At the HSE06 level, a neutral H interstitial in RbH4VO2F4 in C2/c (24-atom cell, from the pure elements) (remark: doubtful: it includes the strain energy of another functional's geometry) shows a formation energy of 1.79 eV.
At the HISS level, a SrSbS$_{2}$I(110) slab in P2$_{1}$/m, monoclinic (4.2 Å thick film) shows an electron affinity of 3.39 eV.
According to r2SCAN, a neutral vacancy on the tungsten sublattice (VW) (site 1 of 2) in Nb$_{5}$W$_{3}$ in P4/mmm, tetragonal (32-atom simulation cell) has a density of states within about 0.4 eV of the Fermi level of 0.871 states/eV per atom.
At the rVV10 level, a neutral S-on-Se antisite (site 4 of 7) in Ti2Pt2SSe7 in P3m1 (36-atom cell, from the pure elements) shows a formation energy of -0.21 eV.